Computed values

* Mg<sub>5</sub>ZnO<sub>6</sub>(110) slab in P-4m2, no. 115, 11.9 Å thick film: HSEsol (remark: doubtful: it includes the strain energy of another functional's geometry) surface energy 1.1 J/m2
* CoPt3Ni2 in C2/m, (100) surface, 19.4 Å film: HSE (remark: doubtful: it includes the strain energy of another functional's geometry) surface energy 1.2 J/m2
* pilsenite (Bi4Te3) in R-3m, (11-20) surface, 6.7 Å film: PET-OMAD-S+D3(BJ) (machine-learned potential) surface energy 0.7 J/m2
* CuBiSF<sub>2</sub>(100) slab in Cmcm, no. 63, 3.8 Å thick film: GGA-PBEsol surface energy 0.2 J/m2
* ScGe in Pnma, (001) surface, 5.4 Å film: PET-MAD-S 1.6 (machine-learned potential) surface energy 1.6 J/m2
* MgCuP(11-20) slab in P6<sub>3</sub>mc, no. 186, 5.9 Å thick film: HSE (remark: doubtful: the cells may differ in a second way, such as a distortion that only some of them made, so their differences needn't come from the stated change) surface energy 0.7 J/m2
* PdZrAs<sub>2</sub>(100) slab in P4/nmm, no. 129, 9.7 Å thick film: r2SCAN+D3(BJ) surface energy 1.6 J/m2
* Pt<sub>4</sub>Ag(110) slab in I4/m, no. 87, 13.3 Å thick film: r2SCAN+rVV10 surface energy 2.7 J/m2